Simulation summary

Q: What does MS-PBEl give for AsGePZn (space group No. 9)?
A: The volume per atom is 21.5 Å³/atom.

Q: What does DFT-HSE06 give for AlMnNiRu (space group No. 216) (remark: without LO-TO splitting)?
A: The ω_max(Γ) is 301 1/cm.